Calculated properties

Compound & Space group & Case & Functional & Result \\
\hline
Ge2 Ir1 Ni2 Pd1 Si2 & Pm & (001) in-plane biaxial strain of +1.5% & PET-OMat-S (machine-learned potential) & cell volume per atom 14.5 Å³/atom \\
RbTe2O6 & Fd-3m & - & r²SCAN & electronic DOS in a window of about ±0.4 eV centered on the Fermi energy 0.058 states/eV per atom \\